DFT results

* Ru(acac)3 adsorbed on Ru(10-15), acac: acetylacetonate: detailed balance with unit sticking on RPBE//rev-vdW-DF2 (remark: the same calculation in rev-vdW-DF2 missed its lab check on binding energies) base-10 logarithm of the desorption rate constant in s⁻¹ at 200 °C 6.7, base-10 logarithm of the desorption rate constant in s⁻¹ at 300 °C 9.5, base-10 logarithm of the desorption rate constant in s⁻¹ at 400 °C 11.4
* BH₂F/Mo(111) adsorption system: detailed balance with unit sticking on RPBE//rev-vdW-DF2 (remark: the same calculation in rev-vdW-DF2 missed its lab check on binding energies) base-10 logarithm of the desorption rate constant in s⁻¹ at 200 °C 3.2, base-10 logarithm of the desorption rate constant in s⁻¹ at 300 °C 5.6, base-10 logarithm of the desorption rate constant in s⁻¹ at 400 °C 7.2
* SiI4 adsorbed on Si-terminated hexagonal MoSi2(10-11): detailed balance with unit sticking on r²SCAN+rVV10//rev-vdW-DF2 (remark: the same calculation in rev-vdW-DF2 missed its lab check on binding energies) base-10 logarithm of the desorption rate constant in s⁻¹ at 200 °C 9.9, base-10 logarithm of the desorption rate constant in s⁻¹ at 300 °C 11.0, base-10 logarithm of the desorption rate constant in s⁻¹ at 400 °C 11.8
* cyclo[CH₂CH₂CH₂CH₂CH₂CH₂CH₂CH₂](ads) on Rh(111): detailed balance with unit sticking on rev-vdW-DF2 (remark: this method missed its lab check on binding energies) base-10 logarithm of the desorption rate constant in s⁻¹ at 200 °C 7.4, base-10 logarithm of the desorption rate constant in s⁻¹ at 300 °C 8.9, base-10 logarithm of the desorption rate constant in s⁻¹ at 400 °C 10.0